Calculated properties

Compound  Case  Functional  Remark  Result
hydroxylated monoclinic ZrO2(-111), with 4.5 bridging OH per nm²  C atom (bonded to 2 H and 2 C; one of 4 alike) of intact adsorbed HexSH, coverage 0.75 per nm²  r2SCAN on r2SCAN+rVV10 geometries  at best metastable, as a reacted form is lower  Bader charge of C (ground state) 0.07 e; Bader charge of C (with the core hole, counting its charge) -1.07 e; adsorbate's gain of Bader electrons with the core hole (which overstates the charge transfer) 0.08; range of the initial-state C 1s shifts over the like atoms (highest less lowest) 0.48 eV
hydroxylated anatase TiO2(001), with 4.7 terminal OH per nm²  C atom (in C4H13N2OTi; bonded to 3 H and N; one of 4 alike) of the adsorbed product of the step O-Ti(NMe2)3* + OH → O-Ti(NMe2)2(OH)* + NMe2 (earlier: Ti(NMe2)4 binds at O-H and loses NMe2 as HNMe2), coverage 0.78 per nm²  r2SCAN on r2SCAN+rVV10 geometries  the real surface's full reconstruction is left out; the product may have lower forms  Bader charge of C (ground state) 0.34 e; Bader charge of C (with the core hole, counting its charge) -0.74 e; adsorbate's gain of Bader electrons with the core hole (which overstates the charge transfer) 0.10; range of the initial-state C 1s shifts over the like atoms (highest less lowest) 0.08 eV
monoclinic HfO2(-111) hydroxylated to 2.3 bridged and 2.3 terminal OH groups/nm²  C atom (bonded to 3 H and N; one of 2 alike) of intact adsorbed SiH3(NMe2), surface coverage 0.76 nm⁻²  r2SCAN on r2SCAN+rVV10 geometries  -  Bader charge of C (ground state) 0.21 e; Bader charge of C (with the core hole, counting its charge) -0.80 e; adsorbate's gain of Bader electrons with the core hole (which overstates the charge transfer) 0.17; range of the initial-state C 1s shifts over the like atoms (highest less lowest) 0.29 eV
4H-silicon carbide  Hg_Si, 4H polytype, charge -2, on the Si site with 4 C at 1.89 to 1.90 Å, atom: C with 3 Si at 1.80 to 1.81 Å and 1 Hg at 2.18 Å, 2.2 Å from the defect  r²SCAN  -  Bader charge of C (ground state) -2.47 e; change in the Bader charge of C (from the perfect crystal) 0.26 e
F/AlN(0001) at θ = 0.75 F per surface Al  C atom (bonded to H, N and C; C-N 1.35 Å, C-C 1.38 Å) of intact adsorbed pyridine, surface coverage 1.00 nm⁻²  r2SCAN on r2SCAN+rVV10 geometries  the slab has an unscreened polarization field; a bond of the surface opens  Bader charge of C (ground state) 0.48 e; Bader charge of C (with the core hole, counting its charge) -0.68 e; adsorbate's gain of Bader electrons with the core hole (which overstates the charge transfer) 0.12
bare Ge(100), with buckled dimers (p(2×2))  C atom (in C4H10N; bonded to 2 H, N and C; one of 2 alike) of the adsorbed product of the step SiH2(NEt2)2 → SiH2(NEt2)* + NEt2*, coverage 0.78 per nm²  r2SCAN on r2SCAN+rVV10 geometries  the product may have lower forms  Bader charge of C (ground state) 0.38 e; Bader charge of C (with the core hole, counting its charge) -0.73 e; adsorbate's gain of Bader electrons with the core hole (which overstates the charge transfer) 0.20
Ru(0001), with a quarter layer of O in hcp hollows (2×2)  C atom (bonded to 3 H and Al) of intact adsorbed AlMeCl2, coverage 0.99 per nm²  r2SCAN on r2SCAN+rVV10 geometries  the hole is probably overscreened in this small cell  Bader charge of C (with the core hole, counting its charge) -1.36 e; adsorbate's gain of Bader electrons with the core hole (which overstates the charge transfer) 0.34
bare MgO(100) surface  C atom (in C5HF6O2; bonded to 3 F and C; one of 2 alike) of reacted hexafluoroacetylacetone (enol) (split into C5HF6O2 (on Mg) and H (on O)), surface coverage 0.71 nm⁻²  r2SCAN on r2SCAN+rVV10 geometries  other products may be lower  Bader charge of C (ground state) 1.81 e
bare (110)-oriented surface of rutile-structured SnO2  C atom (in C5H7O2; bonded to H and 2 C) of reacted acetylacetone (enol) (split into C5H7O2 (on Sn) and H (on O)), surface coverage 0.78 nm⁻²  r2SCAN on r2SCAN+rVV10 geometries  other products may be lower  Bader charge of C (ground state) 0.17 e; Bader charge of C (with the core hole, counting its charge) -1.24 e; adsorbate's gain of Bader electrons with the core hole (which overstates the charge transfer) 0.20
α-cristobalite SiO2(101) with 4.9 single silanols per nm²  C atom (in C8H17FeN2; bonded to 2 N and C) of the adsorbed product of the step O-H* + Fe(iPr-amd)2 → O-Fe(iPr-amd)* + HiPr-amd (iPr-amd = N,N'-diisopropylacetamidinato), coverage 0.61 per nm²  r2SCAN on r2SCAN+rVV10 geometries  the product may have lower forms  Bader charge of C (ground state) 1.18 e
bare TiN(100) surface  C atom (in C2H5Zn; bonded to 2 H, C and Zn) of the adsorbed product of the step ZnEt2 → ZnEt* + Et*, surface coverage 0.86 nm⁻²  r2SCAN on r2SCAN+rVV10 geometries  the product may have lower forms  Bader charge of C (ground state) -0.37 e; Bader charge of C (with the core hole, counting its charge) -1.13 e; adsorbate's gain of Bader electrons with the core hole (which overstates the charge transfer) 0.62
amorphous InGaZnO4 with 6.9 OH groups/nm²  C atom (in C3H7AlO; bonded to 3 H and C; one of 2 alike) of the adsorbed product of the step O-H* + O-AlMe(OiPr)* → (O)2Al(OiPr)* + CH4 (earlier: AlMe2(OiPr) monomer binds at O-H and loses Me as CH4), surface coverage 0.86 nm⁻²  r2SCAN on r2SCAN+rVV10 geometries  one small patch, and a learned potential made the glass; the surface is metastable, as it has a lower form; the product may have lower forms  Bader charge of C (ground state) -0.04 e; Bader charge of C (with the core hole, counting its charge) -1.12 e; adsorbate's gain of Bader electrons with the core hole (which overstates the charge transfer) 0.11; range of the initial-state C 1s shifts over the like atoms (highest less lowest) 0.12 eV